compound & space group & system & theory & remark & formation enthalpy [eV atom⁻¹] \\
\hline
MnRb$_2$Br$_2$Cl$_2$ & I4/mmm & SL with (m, n) = (1, 1) & PET-OMat-S (machine-learned potential) & not the ground state & -1.65 \\
GaIr$_2$Ge & P2$_1$/c & SL with (m, n) = (2, 2) & r2SCAN & - & -0.36 \\